vacancy-compensated Gd-doped Pca2₁ ZrO2, Gd on 12.5% of cation sites and vacancies on 3.12% of O sites ((001) film, +2% biaxial strain, Zr28Gd4O62 SQS cell, single domain, axis 1 = long axis, axis 3 ∥ P (fluorite reference)) was studied in r2SCAN+rVV10 (remark: not checked against measurements; a more distorted form of the stress-free polar phase is lower), where its stiffness coefficient C44 equals 69 GPa, its stiffness coefficient C55 equals 55 GPa and its stiffness coefficient C66 equals 83 GPa.
Within r²SCAN, (Sr, Sn) co-doped layered hexagonal GaN with 4.17% Sr and 4.17% Sn on the cation sites, layers held flat (0 GPa, Ga44Sr2Sn2N48 quasirandom supercell, single configuration) (remark: not checked against measurements) is found to have an energy above the wurtzite phase of 461.0 meV per formula unit.
A Br atom (bonded to Ti; one of 4 alike) of intact adsorbed TiBr4 on TMS-functionalized α-cristobalite SiO2(101) with 2.4 O-TMS and 2.4 OH per nm² (coverage 0.61 × 10¹⁴ cm⁻²) was studied in PBEsol ΔSCF on r2SCAN+rVV10 geometries (remark: not checked against measurements; one of several forms of this termination), where its Br 3d5/2 core-electron binding energy shift (ΔCEBE) relative to Br bound to Ti in an isolated TiBr4 molecule equals -1.95 eV.
Within HSE06, Nb on Mo's site beside P on S's site in free-standing monolayer 2H-MoS2 (remark: such sites, shapes and spins missed their lab check) is found to have a nearest-neighbor Nb–P distance in charge state +1 of 2.43 Å, a net atomic charge of Nb from Bader analysis, charge state +1 of 1.68 e, a nearest-neighbor P–Mo distance in charge state +1 of 2.35 Å, a net atomic charge of P from Bader analysis, charge state +1 of -0.44 e, a nearest-neighbor Nb–S distance in charge state 0 of 2.42 Å and a net atomic charge of Nb from Bader analysis, charge state 0 of 1.67 e.
Within harmonic transition-state theory on RPBE//rev-vdW-DF2, the elementary step Ir(cyclo[CCHCHCHCH])(CO)2(ads) → Ir(CO)2(ads) + cyclo[CCHCHCHCH](ads) on the Ir(100) surface is found to have a log10 of the site-normalized backward rate constant in s⁻¹ at unit coverages, 300 °C of 8.9.
Within rev-vdW-DF2, the reaction Ru(cod)(CO)3* → Ru(CO)3* + cod* on Ru(0001) precovered with 7.5 CO per nm² (1.59 nm² cell, cod: 1,5-cyclooctadiene) (remark: this method missed its lab check on clean surfaces' barriers; a ligand is bound by another atom than usual; only an estimate, as no saddle converged) is found to have a transition-state energy relative to the adsorbed reactant of 2.55 eV.
Within PBEsol ΔSCF on HSE06 geometries, an Al atom (bonded to 5 O at 1.78 to 1.96 Å; bonded to the added O; 1.7 Å into the amorphous Al2O3 from the interface at the Ga face (0001) of Al0.25Ga0.75N) at a Ga dangling bond (backed by three N) with added OH (charge 0; 0.3 Å into the amorphous Al2O3 from the interface at the Ga face (0001) of Al0.25Ga0.75N) in a stack of Al2O3 on (0001)-oriented Al0.25Ga0.75N (remark: atoms' shifts narrowly missed their lab check; one small model of the interface; the glass has partly ordered; the frozen core made Al's shifts 12% off in test molecules) is found to have an Al 2p CLS vs. the same atom with the defect absent of -0.08 eV, an Al 2p core-level shift in the initial-state approximation, with respect to the same atom in the absence of the defect of -0.08 eV and a final-state contribution to the Al 2p core-level shift relative to the same atom without the defect of 0.00 eV.
loss of one H atom from adsorbed HN(CH3)2 to the surface, forming N(CH3)2* and H*, on Al-terminated NiAl(100) was studied in r2SCAN+rVV10//rev-vdW-DF2 (remark: not checked against measurements), where its reaction energy E_rxn, non-interacting separate adsorbates equals -0.64 eV.